[DFT-HSE06] MgZn3Se4 (space group P-43m), As on Mg's site, an ordered alloy: shortest As–Se bond length, q = +2 = 2.48 Å, off-centre displacement of the As atom at charge +2 = 0.01 Å, shortest As–Se bond length, q = +1 = 2.58 Å, off-centre displacement of the As atom at charge +1 = 0.00 Å, shortest As–Se bond length, q = 0 = 2.59 Å, off-centre displacement of the As atom at charge 0 = 0.65 Å